1. (111) cubic IrK2Br6 surface, d_slab = 5.9 Å: DFT-r2SCAN mean density of states in a window of roughly ±0.2 eV centred on E_F 1.186 states/eV per atom
2. (100) GaTaSc surface (space group P4/nmm), d_slab = 9.7 Å: DFT-r2SCAN mean density of states in a window of roughly ±0.2 eV centred on E_F 0.824 states/eV per atom
3. (101) Zn4Pd5Sc surface (space group P4/mmm), d_slab = 9.3 Å: DFT-HSE06 (remark: doubtful) mean density of states in a window of roughly ±0.2 eV centred on E_F 0.285 states/eV per atom
4. (010) AgMo6 surface (space group Fmmm), d_slab = 4.4 Å: DFT-r2SCAN mean density of states in a window of roughly ±0.2 eV centred on E_F 0.900 states/eV per atom